Simulation summary

## monoclinic gallia, Mg dopant on a Ga site, charge 0, spin 1/2, on the Ga site with 6 O at a mean 2.00 Å, about C1 symmetry, nucleus: O with 3 Ga at 1.85 to 1.93 Å, 2.78 Å from the atom with the most spin
hybrid DFT (HSE06) results
principal ¹⁷O hyperfine value (smallest in size): 1.02 MHz
principal ¹⁷O hyperfine value (middle in size): 1.16 MHz
principal ¹⁷O hyperfine value (largest in size): -14.6 MHz
core-polarization part of the isotropic ¹⁷O hyperfine coupling: 4.08 MHz

## Rh (fcc) sigma-9 (114)[1-10] symmetric tilt boundary containing N, one solute atom per 1.23 nm²
DFT-PBEsol results
remark: only its sign in r2SCAN was checked against measurements; the fracture surfaces are metastable
Rice-Wang change in the work of separation per solute atom (negative if embrittling) (solute at its most stable site on either fracture surface): -1.42 eV

## Si–N scission reaction between F⁻ and a water-solvated silicon nitride cluster (Si(NHSiH3)(NH2)2-NH2), 3 further explicit waters, etchant at 1 mol/L, associative path
ωB97M-V/SMD//B3LYP-D4 results
remark: this method missed its lab check
Gibbs energy of the product complex relative to the separated reactants (25 °C): -6.4 kJ/mol

## reaction Ru(tmm)(CO)2* → Ru(tmm)(CO)* + CO* on Ru(0001), tmm: trimethylenemethane
harmonic transition-state theory on rev-vdW-DF2 results
remark: this method missed its lab check on barriers; the barrier may be too low, as DFT didn't follow the whole path
log10 of the forward rate constant in s⁻¹ (200 °C): 9.2
log10 of the forward rate constant in s⁻¹ (300 °C): 9.9
log10 of the forward rate constant in s⁻¹ (400 °C): 10.4
log10 of the backward rate constant in s⁻¹ (300 °C, per site at unit coverages): 5.4

## amorphous InGaZnO4 of low density (4.75 g/cm³), O atom (bonded to 2 In and 1 Zn; 3.28 Å from the defect) at an O vacancy (charge 0; the missing O was bonded to 2 In and 1 Ga; nearest metals Ga at 1.4 Å, In at 1.7 Å, In at 2.3 Å, Ga at 3.3 Å and Zn at 3.8 Å)
DFT (r2SCAN) results
remark: such values missed their lab check; a learned potential made the glass
quadrupole coupling C_Q of ¹⁷O: 5.61 MHz
field-gradient asymmetry η: 0.41

## gaseous Mo(NtBu)Cl⁻, triplet, anion of: (tert-butylimido)chloromolybdenum
ωB97M-V//ωB97X-D3(BJ) results
remark: the singlet is spin-contaminated, so the true gap is probably about twice this
electronic energy of the singlet relative to the triplet: 0.43 eV

## hydroxylated m-HfO2(-111) with 2.3 terminal and 2.3 bridging OH groups per nm², reaction OH* + aniline → NHPh* + H2O (surface group's replacement), 1.31 nm² cell
ωB97M-V//r2SCAN+rVV10 results
remark: not checked against measurements; a higher saddle may lie on the way; the barrier may be largely the molecule's release from another site
activation barrier (from the adsorbed state): 1.17 eV
transition-state energy (relative to the separated reactants): -0.50 eV
reverse barrier (from the adsorbed products): 0.46 eV
overall barrier (largest rise from any state to a later one, desorption included): 1.83 eV

## the reaction H2* → 2 H* on Mo(110) precovered with 1.7 (CH3)3CN per nm², 1.75 nm² cell
rev-vdW-DF2 results
remark: not checked against measurements
reaction energy (each species adsorbed separately): -1.14 eV

## gas-phase dissociation Hf(OMe)4(OH2)⁺ → Hf(OMe)4⁺ + H2O
ωB97M-V//ωB97X-D3(BJ) results
remark: not checked against measurements
dissociation energy at 0 K: 1.15 eV

## moly disilicide (#139), Ti_Mo at the (110) stacking fault, with a shift of 1/4[1-11]
DFT (r2SCAN) results
remark: not checked against measurements
segregation energy (on the site nearest the fault plane, negative if bound): -0.307 eV

## α-cristobalite SiO2(101) surface with 4.9 single silanol groups per nm², ordered monolayer of the silanetriol C12H28O3Si (O-H* + R-Si(OH)3 → O-Si(OH)2R* + H2O, R = dodecyl), 2.45 molecules per nm², 1 per cell
rev-vdW-DF2 results
remark: this kind of calculation missed its lab check; the silanes aren't cross-linked
monolayer thickness (from the uncoated surface's top atom to the molecules', not counting H): 8.5 Å

## 3C-SiC (F-43m), V on Si's site, charge +1, no free-carrier scattering, 1e20 defects/cm³
PBEsol (partly with r2SCAN force constants) + T-matrix and Boltzmann transport results
remark: the same calculation in r2SCAN missed its lab check on dopants that give free carriers; may not be converged in the phonon mesh; from a small supercell, whose images affect the defect strongly
lattice thermal conductivity at 300 K (with only the defect's mass change): 330 W/(m K)

## amorphous Ta2O5 with 4.7 OH/nm², MoCl5 adsorbed on a full inhibitor layer of (dimethylamino)trimethylsilane (bound by SiMe3(NMe2) + H* → SiC3H9* + C2H7N; 3.9 per nm²), 1.27 nm² cell
optB88-vdW//r2SCAN+rVV10 results
remark: not checked against measurements; one patch of a glass that a learned potential made; the slab has a lower form
molecular adsorption energy (negative if bound): -0.71 eV

## fragmentation of surface-bound Al(N(CH3)2)(Cp) into the adsorbates Al(Cp) and N(CH3)2 on RhAl(110) terminated by aluminum and rhodium
harmonic transition-state theory on rev-vdW-DF2 results
remark: this method missed its lab check on barriers
log10 of the forward rate constant in s⁻¹ (200 °C): 6.6
log10 of the forward rate constant in s⁻¹ (300 °C): 7.7
log10 of the forward rate constant in s⁻¹ (400 °C): 8.4
log10 of the backward rate constant in s⁻¹ (300 °C, per site at unit coverages): 7.4

## a-InGaZnO (In:Ga:Zn = 1:3:2), Ga atom (bonded to 5 O; 3.57 Å from the defect) at interstitial H (charge -1; as H on metal; nearest metals Zn at 1.6 Å, Ga at 2.2 Å, Zn at 2.7 Å, Ga at 2.9 Å and In at 3.0 Å)
DFT (r2SCAN) results
remark: not checked against measurements; a learned potential made the glass; usually not the lowest form at this charge; without the cell's charged background, about 0.2 eV higher per unit of positive charge; with the core hole its sign may differ
initial-state Ga 1s binding-energy shift (relative to its element's mean in the defect-free film): 0.10 eV
initial-state Ga 1s binding-energy shift (relative to the same atom without the defect): 0.11 eV

## second intermediate in the aqueous cleavage of the Hf-O bond of HfF3-OSi(OH)3 (a cluster model of a silicate of Hf) by F⁻, 3 further explicit waters, etchant at 1 mol/L, a path on which the metal first binds the new group; at this point: with the bond whole and a new group other than water on the metal
B3LYP-D4/C-PCM results
Hf-O distance (bond to the leaving group): 2.326 Å